DFT results

face-centered cubic zirconium by r2SCAN -> electronic density of states near the Fermi level (within about 0.2 eV) 1.410 states/eV per atom, mean magnitude of the group velocity on the Fermi surface 4.993 10⁵ m/s